Relaxed structures from a DFT study of interstitial O near the interface of amorphous Al2O3 on β-Ga2O3(-201)

They can include metastable forms and reference structures, such as a clean host or a free molecule. Learned potentials proposed many of the starting structures, and made any amorphous part.

A periodic cell (Al48Ga60O163), relaxed in r2SCAN:
271
Lattice="10.5862 0 0 0.3246 10.5813 0 0 0 25.3893" pbc="T T T"
Al 0.449 9.932 0.023
Ga 5.955 8.675 0.117
Ga 3.662 6.652 0.212
Ga 9.862 2.246 0.339
Ga 7.811 0.137 0.408
Ga 1.673 4.228 0.448
O 3.36 4.852 0.825
O 5.431 6.934 0.777
O 7.587 9.07 1.034
O 0.962 2.664 1.082
O 0.38 5.51 1.07
O 8.371 6.129 1.147
O 4.75 9.946 1.098
O 9.575 0.461 1.173
O 3.862 1.904 1.232
O 6.182 4.014 1.153
O 6.633 1.423 1.258
O 2.592 7.683 1.282
O 10.471 8.485 1.304
O 1.833 10.421 1.308
O 8.782 3.376 1.387
Ga 6.436 5.871 2.007
Ga 4.32 3.749 2.081
Ga 2.057 1.59 2.223
Ga 1.017 7.179 2.241
Ga 8.67 8.013 2.177
Ga 3.196 9.27 2.156
Ga 5.047 0.781 2.415
Ga 7.246 2.88 2.471
Ga 9.364 4.936 2.457
Ga 10.821 10.098 2.622
O 2.733 3.201 3.146
O 4.92 5.301 3.125
O 9.866 6.705 3.25
O 7.098 7.346 3.151
O 3.295 0.374 3.293
O 5.477 2.515 3.322
O 7.641 4.63 3.325
O 2.044 6.017 3.419
O 4.267 8.182 3.404
O 1.466 8.819 3.405
O 9.237 9.435 3.447
O 0.608 1.061 3.478
O 6.433 10.245 3.507
O 8.305 1.751 3.586
O 10.495 3.917 3.554
Ga 3.754 6.491 3.929
Ga 5.965 8.524 4.006
Ga 7.773 0.088 4.149
Ga 9.99 2.25 4.133
Ga 1.635 4.343 4.065
Ga 9.704 6.876 5.121
Ga 3.16 0.507 5.151
Ga 5.32 2.65 5.182
Ga 7.515 4.759 5.158
Ga 1.35 8.938 5.245
O 4.86 0.955 5.712
O 7.03 3.072 5.716
O 9.212 5.198 5.711
O 0.802 7.264 5.733
O 3.036 9.418 5.749
O 4.102 3.842 5.829
O 3.62 6.616 5.838
O 2.01 1.697 5.941
O 1.421 4.478 5.925
O 6.379 5.941 5.945
O 8.56 8.064 5.917
O 5.824 8.705 5.89
O 7.655 0.251 5.99
O 9.838 2.368 5.977
O 10.754 10.144 5.975
Ga 2.623 3.234 6.949
Ga 4.74 5.38 6.852
Ga 7.005 7.509 6.936
Ga 0.466 1.113 6.976
Ga 8.07 1.99 6.973
Ga 10.254 4.125 6.962
Ga 1.818 6.226 6.965
Ga 4.059 8.34 6.954
Ga 9.203 9.565 6.99
Ga 6.219 10.481 6.976
O 9.291 0.767 7.995
O 6.515 1.439 8.001
O 0.878 2.882 7.986
O 8.676 3.554 7.953
O 5.721 4.231 8.001
O 3.027 5.014 7.952
O 0.279 5.638 8.014
O 5.249 7.106 7.974
O 2.481 7.762 7.951
O 7.433 9.23 7.987
O 4.684 9.878 7.974
O 1.502 0.037 8.204
O 3.667 2.156 8.165
O 8.044 6.442 8.168
O 10.227 8.487 8.222
Ga 7.413 4.761 8.418
Ga 3.195 0.48 8.755
Ga 5.334 2.611 8.782
Ga 9.723 6.817 8.849
Ga 1.336 8.939 8.779
Ga 2.913 5.17 9.824
Ga 9.205 0.914 9.853
Ga 0.842 3.011 9.852
Ga 5.201 7.223 9.856
Ga 7.364 9.352 9.86
O 6.825 4.765 10.203
O 0.321 1.337 10.402
O 2.54 3.456 10.373
O 6.896 7.673 10.44
O 9.052 9.818 10.419
O 4.547 5.623 10.471
O 3.124 0.626 10.614
O 8.081 2.141 10.639
O 5.24 2.719 10.64
O 4.043 8.443 10.617
O 1.287 9.105 10.636
O 6.216 10.578 10.607
O 8.113 5.111 10.711
O 1.813 6.369 10.666
O 9.745 7.06 10.698
O 10.383 4.192 10.75
Ga 1.38 0.277 11.628
Ga 6.503 1.553 11.619
Ga 4.669 9.988 11.614
Ga 3.542 2.397 11.653
Ga 8.79 3.608 11.693
Ga 5.602 4.543 11.721
Ga 0.306 5.791 11.747
Ga 2.496 7.878 11.662
Ga 10.135 8.758 11.666
Ga 7.968 6.71 11.818
O 2.005 1.813 12.632
O 10.742 10.295 12.641
O 4.759 1.173 12.711
O 6.966 3.363 12.681
O 4.13 3.931 12.713
O 6.35 6.068 12.658
O 8.575 8.247 12.711
O 2.911 9.619 12.671
O 7.546 0.497 12.835
O 0.744 7.565 12.811
O 5.718 8.926 12.827
O 9.759 2.576 12.904
O 1.359 4.704 12.909
O 9.235 5.494 12.869
O 3.506 6.857 12.96
Ga 9.253 0.891 13.374
Ga 0.878 3.021 13.412
Ga 7.379 9.413 13.423
Ga 3.012 5.177 13.504
Ga 5.206 7.285 13.457
Al 2.827 9.75 14.442
Al 4.702 1.231 14.513
Al 6.923 3.413 14.498
Al 0.606 7.662 14.617
Al 9.203 5.512 14.661
O 4.487 10.171 14.943
O 6.335 1.792 14.982
O 8.573 3.886 15.088
O 1.332 0.268 15.152
O 9.113 0.99 15.204
O 0.78 2.94 15.241
O 5.706 4.552 15.198
O 0.25 6 15.168
O 2.207 8.255 15.176
O 2.942 5.087 15.311
O 8.053 6.697 15.338
O 5.38 7.393 15.301
O 7.29 9.524 15.261
O 3.561 2.325 15.36
O 10.023 8.771 15.413
Al 6.468 6.088 15.926
Al 1.893 1.735 16.023
Al 7.335 0.699 16.117
Al 4.105 3.907 16.108
Al 9.67 2.744 16.224
Al 5.594 9.076 16.162
Al 10.531 10.368 16.19
Al 8.492 8.315 16.44
Al 1.397 5.171 16.473
Al 2.377 8.325 16.979
O 5.675 0.158 17.062
O 0.135 1.389 17.136
O 7.999 2.261 17.084
O 10.491 4.192 17.196
O 8.747 10.209 17.243
O 6.77 8.097 17.338
O 3.987 9.065 17.263
O 2.656 4.154 17.445
O 6.953 5.258 17.398
O 1.551 6.795 17.375
O 1.074 9.474 17.463
O 2.636 1.052 17.558
O 5.114 3.531 17.67
O 9.337 7.202 17.714
Al 4.125 0.157 17.919
Al 6.995 3.413 18.097
Al 1.108 0.444 18.296
Al 8.233 5.952 18.368
Al 3.821 4.11 18.732
Al 0.353 7.429 18.701
Al 7.805 0.547 18.816
Al 10.23 4.108 18.926
O 8.477 4.262 18.998
Al 6.636 8.276 19.113
O 6.634 1.923 19.174
O 10.719 5.75 19.563
O 2.115 7.918 19.64
O 4.385 0.441 19.672
O 4.178 5.558 19.668
O 7.491 6.811 19.72
O 4.932 8.335 19.717
O 7.551 9.64 19.705
O 9.15 0.693 19.894
O 0.474 2.874 19.865
O 10.311 8.592 19.927
O 1.178 0.181 19.966
O 3.498 2.933 20.01
Al 3.615 7.174 20.12
Al 5.226 2.063 20.286
Al 1.949 3.065 20.827
Al 4.417 9.71 20.798
Al 10.531 1.279 20.906
Al 1.237 9.112 20.857
Al 9.06 9.608 20.864
O 5.82 3.718 20.979
Al 5.033 5.295 21.346
Al 0.332 5.818 21.311
Al 7.99 6.496 21.393
O 1.67 4.656 21.677
O 9.243 5.238 21.838
O 4.089 6.859 21.807
O 2.919 9.43 21.775
O 8.645 8.033 21.924
O 10.603 10.242 21.925
O 5.399 1.472 21.983
O 1.574 1.824 21.964
O 0.907 7.322 22.005
O 6.411 6.238 22.075
O 5.548 9.313 22.086
O 9.495 2.21 22.238
O 8.143 10.549 22.315
Al 6.161 0.065 22.748
Al 5.608 3.133 22.769
O 4.291 4.407 22.774
Al 5.483 7.639 22.826
Al 8.889 3.736 22.893
Al 9.257 0.644 23.212
Al 2.649 4.753 23.18
O 7.193 3.705 23.496
Al 3.1 9.409 23.563
Al 1.733 1.715 23.686
Al 0.976 7.368 23.736
Al 8.621 8.285 23.672
O 6.914 7.955 23.994
O 3.051 0.529 24.107
O 2.057 3.402 24.16
O 2.192 6.131 24.218
O 9.862 7.037 24.237
O 4.266 8.159 24.191
O 1.521 8.949 24.264
O 0.23 1.021 24.359
O 5.271 2.415 24.411
O 9.753 4.141 24.405
O 9.405 9.721 24.401
O 6.198 10.492 24.504
O 8.248 1.661 24.671
Al 4.488 0.97 25.145
Al 6.821 2.882 25.148
Al 9.571 5.653 25.288

A periodic cell (Al48Ga60O163, charge +1, net moment 1 μB), relaxed in r2SCAN:
271
Lattice="10.5862 0 0 0.3246 10.5813 0 0 0 25.3893" pbc="T T T"
Al 0.459 9.934 0.021
Ga 5.969 8.678 0.127
Ga 3.687 6.651 0.208
Ga 9.879 2.252 0.341
Ga 7.825 0.143 0.414
Ga 1.696 4.228 0.445
O 3.384 4.851 0.813
O 5.453 6.936 0.782
O 7.61 9.07 1.025
O 0.987 2.663 1.077
O 0.407 5.512 1.059
O 8.396 6.134 1.15
O 4.765 9.946 1.093
O 9.591 0.465 1.169
O 3.88 1.906 1.23
O 6.206 4.019 1.154
O 6.652 1.433 1.252
O 2.617 7.685 1.264
O 10.497 8.486 1.288
O 1.852 10.422 1.295
O 8.812 3.389 1.391
Ga 6.462 5.878 2.017
Ga 4.346 3.757 2.081
Ga 2.087 1.59 2.213
Ga 1.051 7.172 2.22
Ga 8.701 8.013 2.164
Ga 3.219 9.263 2.15
Ga 5.071 0.786 2.407
Ga 7.269 2.901 2.472
Ga 9.387 4.946 2.465
Ga 10.857 10.098 2.615
O 4.949 5.298 3.129
O 7.134 7.35 3.149
O 2.773 3.2 3.156
O 9.912 6.713 3.237
O 3.32 0.37 3.28
O 5.505 2.518 3.32
O 7.675 4.64 3.343
O 2.085 6.024 3.419
O 4.296 8.176 3.411
O 1.513 8.813 3.375
O 9.273 9.428 3.435
O 0.646 1.064 3.469
O 10.539 3.928 3.541
O 6.459 10.24 3.484
O 8.336 1.757 3.561
Ga 3.796 6.484 3.956
Ga 5.997 8.522 4.003
Ga 7.803 0.091 4.103
Ga 10.021 2.26 4.095
Ga 1.673 4.351 4.06
Ga 3.208 0.507 5.131
Ga 9.777 6.878 5.104
Ga 5.379 2.641 5.18
Ga 7.576 4.775 5.194
Ga 1.43 8.914 5.21
O 4.905 0.942 5.681
O 7.087 3.078 5.691
O 9.291 5.206 5.688
O 0.871 7.259 5.732
O 3.095 9.42 5.745
O 7.704 0.236 5.94
O 9.904 2.381 5.94
O 1.514 4.477 5.929
O 3.684 6.594 5.867
O 8.622 8.028 5.942
O 5.881 8.697 5.893
O 10.838 10.13 5.904
O 2.1 1.712 5.96
O 4.242 3.83 5.956
O 6.429 5.953 5.96
Ga 0.539 1.107 6.9
Ga 8.126 2.016 6.909
Ga 10.329 4.146 6.936
Ga 4.12 8.34 6.936
Ga 9.27 9.563 6.903
Ga 6.262 10.454 6.923
Ga 2.702 3.244 6.994
Ga 4.878 5.365 6.955
Ga 1.922 6.223 6.951
Ga 7.072 7.477 6.975
O 9.385 0.717 7.843
O 6.529 1.444 7.884
O 8.74 3.605 7.885
O 0.918 2.899 7.987
O 3.122 5.019 7.988
O 0.365 5.658 8.006
O 5.293 7.119 7.977
O 2.551 7.766 7.959
O 7.474 9.241 7.98
O 4.729 9.886 7.982
O 1.542 0.065 8.215
O 3.746 2.192 8.237
O 5.918 4.305 8.236
O 8.095 6.415 8.242
O 10.283 8.536 8.217
Ga 3.246 0.505 8.759
Ga 5.448 2.619 8.805
Ga 7.613 4.731 8.817
Ga 9.792 6.854 8.788
Ga 1.409 8.946 8.761
Ga 9.373 0.747 9.662
O 8.038 2.13 9.696
Ga 0.749 3.092 9.841
Ga 5.167 7.268 9.837
Ga 7.319 9.421 9.835
Ga 2.98 5.171 9.852
O 0.297 1.391 10.414
O 2.459 3.498 10.402
O 4.669 5.604 10.436
O 6.848 7.736 10.416
O 9.021 9.837 10.42
O 3.116 0.659 10.633
O 3.992 8.457 10.607
O 1.243 9.12 10.627
O 5.858 0.042 10.653
O 5.319 2.779 10.684
O 10.181 4.261 10.675
O 7.478 4.889 10.699
O 1.825 6.368 10.651
O 9.66 7.012 10.667
O 8.085 2.089 11.096
Ga 1.347 0.305 11.638
Ga 4.62 9.984 11.617
Ga 3.492 2.451 11.653
Ga 5.686 4.562 11.726
Ga 0.273 5.804 11.679
Ga 7.865 6.692 11.692
Ga 2.447 7.897 11.662
Ga 10.078 8.76 11.673
Ga 6.343 1.544 11.835
Ga 8.671 3.825 11.867
O 1.963 1.84 12.642
O 10.685 10.324 12.626
O 4.1 3.988 12.66
O 6.311 6.119 12.692
O 8.515 8.212 12.664
O 2.863 9.636 12.672
O 4.676 1.211 12.769
O 6.879 3.38 12.843
O 9.1 5.481 12.824
O 0.677 7.564 12.785
O 5.659 8.946 12.849
O 7.472 0.476 12.937
O 9.704 2.646 12.94
O 1.284 4.718 12.867
O 3.448 6.876 12.953
Ga 9.2 0.937 13.358
Ga 0.834 3.04 13.432
Ga 7.347 9.357 13.448
Ga 2.955 5.184 13.471
Ga 5.143 7.299 13.48
Al 2.78 9.764 14.445
Al 4.641 1.246 14.575
Al 6.85 3.44 14.629
Al 0.553 7.668 14.604
Al 9.117 5.54 14.655
O 6.266 1.802 15.049
O 4.432 10.184 14.969
O 8.524 3.921 15.129
O 10.761 6.007 15.135
O 1.285 0.281 15.156
O 9.074 1.007 15.205
O 2.154 8.265 15.161
O 0.741 2.962 15.259
O 5.629 4.597 15.267
O 2.859 5.079 15.278
O 7.988 6.725 15.346
O 5.305 7.414 15.324
O 7.247 9.51 15.285
O 3.503 2.349 15.386
O 9.976 8.782 15.401
Al 1.844 1.747 16.038
Al 6.408 6.143 15.99
Al 7.303 0.7 16.122
Al 4.044 3.938 16.128
Al 9.629 2.76 16.237
Al 5.544 9.08 16.182
Al 10.497 10.38 16.174
Al 8.451 8.318 16.441
Al 1.347 5.173 16.456
Al 2.334 8.328 16.965
O 5.641 0.142 17.093
O 0.099 1.395 17.142
O 7.961 2.273 17.088
O 10.465 4.204 17.209
O 6.72 8.068 17.347
O 3.935 9.069 17.275
O 8.709 10.211 17.25
O 2.645 4.197 17.448
O 6.93 5.262 17.424
O 1.504 6.801 17.352
O 1.026 9.471 17.465
O 2.598 1.055 17.565
O 5.09 3.517 17.698
O 9.306 7.213 17.717
Al 4.082 0.157 17.936
Al 6.968 3.419 18.123
Al 1.074 0.442 18.293
Al 8.218 5.951 18.386
Al 3.802 4.122 18.746
Al 0.331 7.431 18.687
Al 7.755 0.52 18.809
Al 10.209 4.114 18.94
O 8.457 4.259 19.015
Al 6.602 8.263 19.125
O 6.627 1.909 19.196
O 10.684 5.768 19.568
O 2.067 7.913 19.641
O 4.354 0.452 19.681
O 4.156 5.574 19.671
O 7.476 6.814 19.736
O 4.899 8.345 19.719
O 7.524 9.628 19.717
O 9.127 0.685 19.894
O 0.453 2.877 19.872
O 10.267 8.617 19.924
O 1.133 0.179 19.963
O 3.473 2.943 20.018
Al 3.581 7.184 20.128
Al 5.198 2.072 20.292
Al 1.929 3.077 20.835
Al 4.405 9.718 20.807
Al 10.536 1.284 20.93
Al 1.22 9.114 20.881
Al 9.011 9.601 20.909
O 5.803 3.726 20.966
Al 5.016 5.305 21.343
Al 0.314 5.826 21.317
Al 7.972 6.493 21.408
O 1.653 4.669 21.678
O 9.231 5.242 21.843
O 4.071 6.868 21.81
O 2.902 9.435 21.773
O 8.634 8.034 21.937
O 10.581 10.242 21.925
O 5.382 1.48 21.983
O 1.557 1.824 21.963
O 0.879 7.348 21.993
O 6.393 6.24 22.081
O 5.537 9.318 22.09
O 9.478 2.207 22.222
O 8.128 10.568 22.307
Al 6.146 0.075 22.752
Al 5.601 3.14 22.768
O 4.283 4.41 22.768
Al 5.472 7.643 22.834
Al 8.882 3.736 22.895
Al 9.245 0.649 23.226
Al 2.644 4.76 23.177
O 7.189 3.705 23.49
Al 3.102 9.409 23.567
Al 1.737 1.716 23.688
Al 0.975 7.373 23.734
Al 8.62 8.272 23.697
O 6.91 7.955 23.995
O 3.056 0.53 24.101
O 2.062 3.404 24.151
O 2.189 6.137 24.206
O 9.864 7.028 24.235
O 4.264 8.156 24.192
O 1.519 8.955 24.252
O 0.23 1.026 24.351
O 5.271 2.418 24.41
O 9.76 4.133 24.398
O 9.403 9.722 24.394
O 6.203 10.496 24.504
O 8.258 1.665 24.665
Al 4.492 0.97 25.143
Al 6.821 2.879 25.147
Al 9.588 5.641 25.29

A periodic cell (Al48Ga60O163, charge -1, net moment 1 μB), relaxed in r2SCAN:
271
Lattice="10.5862 0 0 0.3246 10.5813 0 0 0 25.3893" pbc="T T T"
Al 0.462 9.926 0.014
Ga 5.975 8.674 0.121
Ga 3.693 6.637 0.223
Ga 9.878 2.241 0.342
Ga 7.823 0.141 0.408
Ga 1.706 4.22 0.454
O 3.392 4.841 0.831
O 5.462 6.928 0.776
O 7.624 9.059 1.008
O 0.987 2.655 1.075
O 0.413 5.502 1.059
O 8.409 6.136 1.137
O 4.774 9.947 1.085
O 9.594 0.455 1.164
O 6.655 1.439 1.248
O 3.891 1.907 1.241
O 6.204 4.018 1.166
O 2.62 7.682 1.267
O 10.507 8.473 1.276
O 1.847 10.415 1.286
O 8.803 3.386 1.376
Ga 6.469 5.867 2.019
Ga 4.356 3.75 2.122
Ga 3.225 9.264 2.146
Ga 2.086 1.588 2.211
Ga 1.056 7.176 2.24
Ga 8.712 8 2.151
Ga 5.071 0.801 2.445
Ga 7.27 2.894 2.498
Ga 9.401 4.937 2.458
Ga 10.865 10.096 2.609
O 4.951 5.308 3.136
O 7.142 7.345 3.137
O 3.293 0.354 3.25
O 2.764 3.196 3.158
O 9.918 6.705 3.237
O 7.683 4.658 3.319
O 5.522 2.515 3.358
O 2.092 6.014 3.417
O 4.302 8.169 3.395
O 1.504 8.812 3.386
O 9.292 9.405 3.423
O 6.499 10.213 3.428
O 0.651 1.058 3.476
O 8.371 1.728 3.527
O 10.542 3.91 3.539
Ga 3.796 6.487 3.974
Ga 6.002 8.519 3.985
Ga 7.829 0.07 4.096
Ga 10.027 2.249 4.136
Ga 1.672 4.346 4.079
Ga 3.133 0.506 5.108
Ga 9.771 6.891 5.115
Ga 7.584 4.807 5.175
Ga 1.39 8.932 5.234
Ga 5.452 2.567 5.298
O 4.871 0.841 5.503
O 7.188 3.091 5.606
O 9.301 5.213 5.684
O 0.873 7.256 5.72
O 3.077 9.401 5.718
O 7.728 0.198 5.915
O 1.53 4.478 5.938
O 3.683 6.583 5.875
O 5.872 8.672 5.867
O 2.083 1.713 5.984
O 9.912 2.394 5.969
O 4.276 3.793 5.978
O 6.424 5.956 5.958
O 8.619 8.036 5.954
O 10.823 10.156 5.954
Ga 6.224 10.414 6.823
Ga 4.089 8.337 6.946
Ga 0.51 1.134 6.991
Ga 8.118 2.046 6.974
Ga 2.73 3.229 7.026
Ga 10.329 4.152 6.957
Ga 4.886 5.346 6.977
Ga 1.919 6.224 6.961
Ga 7.067 7.478 6.979
Ga 9.244 9.6 6.958
O 6.279 1.589 7.403
O 9.34 0.778 7.933
O 4.714 9.891 7.941
O 0.946 2.915 7.998
O 8.778 3.61 7.951
O 3.124 5.024 7.999
O 0.363 5.671 7.999
O 5.281 7.125 7.981
O 2.521 7.783 7.956
O 7.44 9.268 7.966
O 1.566 0.066 8.206
O 5.924 4.306 8.245
O 8.091 6.418 8.234
O 10.271 8.53 8.204
O 3.776 2.202 8.287
Ga 3.264 0.513 8.768
Ga 5.544 2.579 8.844
Ga 7.612 4.733 8.827
Ga 9.786 6.857 8.79
Ga 1.376 8.979 8.769
O 7.304 1.802 9.281
Ga 9.05 1 9.809
Ga 7.306 9.416 9.835
Ga 0.761 3.063 9.862
Ga 2.982 5.158 9.871
Ga 5.158 7.266 9.853
O 0.235 1.379 10.355
O 2.461 3.493 10.429
O 6.849 7.718 10.407
O 8.998 9.852 10.388
O 4.667 5.601 10.454
O 3.087 0.651 10.632
O 3.982 8.457 10.615
O 1.228 9.118 10.629
O 5.277 2.794 10.733
O 10.207 4.269 10.668
O 7.484 4.883 10.699
O 1.824 6.366 10.656
O 9.657 7.015 10.659
O 6.133 10.575 10.658
O 8.255 2.017 11.194
Ga 1.294 0.332 11.592
Ga 10.045 8.798 11.64
Ga 6.451 1.532 11.709
Ga 3.52 2.439 11.671
Ga 5.687 4.539 11.745
Ga 0.264 5.805 11.685
Ga 7.87 6.666 11.69
Ga 2.429 7.907 11.66
Ga 4.596 9.999 11.65
Ga 8.692 3.751 11.814
O 1.96 1.837 12.632
O 10.649 10.356 12.611
O 4.098 3.99 12.702
O 6.307 6.113 12.698
O 8.508 8.2 12.656
O 2.838 9.642 12.667
O 4.693 1.195 12.751
O 6.888 3.392 12.835
O 9.1 5.469 12.808
O 0.663 7.576 12.776
O 1.291 4.736 12.882
O 5.642 8.93 12.863
O 7.415 0.457 12.975
O 9.739 2.718 13.043
O 3.435 6.89 12.962
Ga 9.143 1.004 13.276
Ga 7.336 9.335 13.445
Ga 0.877 3.05 13.457
Ga 2.957 5.199 13.479
Ga 5.136 7.288 13.48
Al 2.771 9.77 14.433
Al 4.654 1.241 14.545
Al 6.847 3.438 14.606
Al 9.111 5.527 14.632
Al 0.543 7.667 14.587
O 4.424 10.184 14.967
O 6.264 1.811 15.067
O 10.753 6.004 15.13
O 1.284 0.291 15.152
O 9.068 1.021 15.176
O 8.505 3.925 15.157
O 2.143 8.269 15.154
O 0.785 2.995 15.293
O 5.629 4.593 15.263
O 2.865 5.089 15.291
O 7.988 6.717 15.339
O 5.299 7.404 15.33
O 7.24 9.492 15.287
O 3.515 2.341 15.383
O 9.971 8.779 15.389
Al 1.858 1.745 16.043
Al 6.41 6.133 15.98
Al 7.312 0.69 16.103
Al 4.046 3.934 16.118
Al 10.492 10.389 16.139
Al 9.627 2.751 16.225
Al 5.54 9.076 16.176
Al 1.336 5.157 16.446
Al 8.45 8.322 16.432
Al 2.324 8.323 16.956
O 5.632 0.13 17.09
O 0.095 1.393 17.131
O 7.973 2.249 17.116
O 10.448 4.204 17.212
O 8.714 10.207 17.23
O 1.496 6.794 17.35
O 6.723 8.062 17.345
O 3.928 9.059 17.275
O 6.923 5.258 17.424
O 1.022 9.469 17.445
O 2.634 4.186 17.451
O 2.591 1.047 17.571
O 5.084 3.523 17.689
O 9.301 7.208 17.712
Al 4.077 0.148 17.934
Al 6.963 3.414 18.118
Al 1.053 0.428 18.287
Al 8.212 5.951 18.377
Al 3.799 4.12 18.739
Al 0.321 7.431 18.687
Al 7.789 0.563 18.8
Al 10.203 4.112 18.939
O 8.451 4.264 19.02
Al 6.621 8.28 19.116
O 6.612 1.922 19.192
O 10.696 5.756 19.566
O 2.098 7.911 19.634
O 4.354 0.451 19.683
O 4.169 5.566 19.672
O 7.479 6.819 19.73
O 4.919 8.347 19.72
O 7.541 9.646 19.695
O 9.143 0.696 19.876
O 0.458 2.879 19.87
O 10.296 8.591 19.923
O 1.163 0.175 19.958
O 3.481 2.946 20.02
Al 3.604 7.182 20.12
Al 5.204 2.07 20.293
Al 1.932 3.069 20.832
Al 4.408 9.717 20.805
Al 10.522 1.276 20.9
Al 1.226 9.107 20.854
Al 9.048 9.615 20.855
O 5.81 3.723 20.985
Al 5.027 5.301 21.348
Al 0.324 5.826 21.312
Al 7.986 6.5 21.398
O 1.661 4.66 21.681
O 9.238 5.242 21.841
O 4.088 6.867 21.806
O 2.913 9.43 21.776
O 8.643 8.037 21.925
O 10.596 10.244 21.915
O 5.389 1.479 21.989
O 1.573 1.821 21.963
O 0.907 7.328 22.003
O 6.407 6.239 22.079
O 5.546 9.32 22.088
O 9.493 2.211 22.23
O 8.142 10.562 22.303
Al 6.163 0.073 22.746
Al 5.611 3.138 22.779
O 4.293 4.415 22.782
Al 5.486 7.644 22.829
Al 8.892 3.735 22.896
Al 9.259 0.646 23.21
Al 2.649 4.753 23.18
O 7.199 3.705 23.503
Al 3.113 9.408 23.564
Al 1.747 1.71 23.685
Al 0.99 7.367 23.736
Al 8.631 8.279 23.676
O 6.921 7.955 23.988
O 3.069 0.528 24.108
O 2.072 3.397 24.158
O 2.203 6.129 24.217
O 9.876 7.031 24.229
O 4.277 8.156 24.189
O 1.533 8.95 24.253
O 0.241 1.02 24.351
O 5.282 2.415 24.419
O 9.773 4.14 24.392
O 9.418 9.72 24.386
O 6.221 10.496 24.501
O 8.267 1.66 24.664
Al 4.509 0.962 25.16
Al 6.832 2.876 25.167
Al 9.601 5.645 25.284
